Calculated properties

[PET-OMat-S+D3(BJ) (machine-learned potential)] ordered In₀.₂₅Ga₀.₂₅Al₀.₅N in P3m1, biaxially strained by -1% in the (0001) plane: volume per atom = 11.7 Å³/atom